First-principles data

We ran r2SCAN on VCo3Ga2 [Cmmm] and found that its electronic DOS in a window of about ±0.4 eV centered on the Fermi energy is 0.512 states/eV per atom, its spin polarization around the Fermi energy is 56.47 %, its largest normal-mode wavenumber at the simulation cell's Brillouin-zone center is 324.1 cm-1 and its largest local magnetic moment (spin contribution) is 1.008 μ_B.

When VTe2 [P-6m2] (+2% biaxial strain in (0001), no Poisson relaxation) is calculated with HSE06, the net spin moment is 0.33 μB per atom.